Co2HfSi2 (I4/mmm) by PBEsol => lattice constant a 3.689 Å, c-axis lattice parameter 9.523 Å
WMoSe2Te2 (P3m1), at a (0001) biaxial strain of +2.25% by rev-vdW-DF2 => lattice constant a 3.463 Å, c-axis lattice parameter 13.45 Å
PbSnSSe (R3m) by PBE => lattice constant a 4.258 Å, c-axis lattice parameter 20.98 Å
Ge5Si (P3m1), Ga substituting for Si, 1 in 4 by PBE => lattice constant a 4.045 Å, c-axis lattice parameter 9.926 Å, average of the 4 shortest interatomic distances from the doping site 2.481 Å, volume change per atom 0.766 %
alpha-CdIn2Se4, Cl(Se), site fraction 1/16 by r²SCAN => lattice constant a 5.890 Å, c-axis lattice parameter 6.012 Å, average of the 3 shortest interatomic distances from the doping site 2.719 Å, volume change per atom 1.591 %
8H-SiC by PBE => lattice constant a 3.100 Å, c-axis lattice parameter 20.27 Å [lab value: a = 3.079, c = 20.147 Å (8H1 (ccch stacking))]
Ge2Sb2SeTe4 (Cm) by r²SCAN => lattice constant a 13.59 Å, unit-cell edge length b 6.017 Å, c-axis lattice parameter 9.602 Å, ρ_calc 5.778 g/cm^3, nearest-neighbor distance averaged over all atoms 2.761 Å, ∠(a, c) of the conventional cell 134.2 deg
InGaSe2 (P3m1), Zn(Ga) (site 1 of 2), site fraction 1/8 by r2SCAN+D3(BJ) => lattice constant a 3.900 Å, c-axis lattice parameter 16.14 Å, average of the 4 shortest interatomic distances from the doping site 2.502 Å, volume change per atom -1.226 %
InP by PBEsol => lattice constant a 5.879 Å, ρ_calc 4.766 g/cm^3, nearest-neighbor distance averaged over all atoms 2.546 Å, mean bond length at the P site for 4-fold coordination 2.546 Å [lab value: a = 5.87 Å (300 K), density 4.787 g/cm³ (300 K)]
delafossite PdCoO2, Cu(Pd), doped with 25% copper by PBEsol => lattice constant a 2.808 Å, c-axis lattice parameter 17.52 Å, average of the 2 shortest interatomic distances from the doping site 1.918 Å, volume change per atom -1.025 %
SnGeTe2 (Cm) by PBEsol => lattice constant a 7.499 Å, unit-cell edge length b 4.292 Å, c-axis lattice parameter 7.471 Å, ρ_calc 6.535 g/cm^3, nearest-neighbor distance averaged over all atoms 2.919 Å, ∠(a, c) of the conventional cell 109.3 deg
Al2InGa3Sb6 (P31m), Pb(Ga), site fraction 1/9 by PBEsol => lattice constant a 7.631 Å, c-axis lattice parameter 7.217 Å, average of the 4 shortest interatomic distances from the doping site 2.926 Å, volume change per atom 1.950 %
MgCd2ZnO4 (Amm2) by PBE => lattice constant a 3.423 Å, unit-cell edge length b 8.786 Å, c-axis lattice parameter 8.036 Å, ρ_calc 5.201 g/cm^3, nearest-neighbor distance averaged over all atoms 2.040 Å, mean bond length at the O site for 2-fold coordination 2.004 Å
HfTaSe4 (P-3m1), As(Se) (next to 3 Hf), site fraction 1/16 by r2SCAN+D3(BJ) => lattice constant a 3.606 Å, c-axis lattice parameter 12.38 Å, average of the 3 shortest interatomic distances from the doping site 2.625 Å, volume change per atom -1.155 %
In4TeSe2S (P3m1), Pb(In) (site 1 of 4), site fraction 1/16 by PBE+D3(BJ) => lattice constant a 4.090 Å, c-axis lattice parameter 16.66 Å, average of the 4 shortest interatomic distances from the doping site 2.878 Å, volume change per atom 1.294 %
WVS2Se2 (P-6m2) by PBE+D3(BJ) => lattice constant a 3.217 Å, c-axis lattice parameter 12.10 Å